Computed values

Crystal; Space group; Method; Result
SnPbSi3Ge5; P1; PET-MAD-S 1.6 (machine-learned potential); volume 24.5 Å³ per atom
HfTiN2; P2/m, No. 10; DFT (PBE); density of states within about 0.4 eV of the Fermi level 0.379 states/eV per atom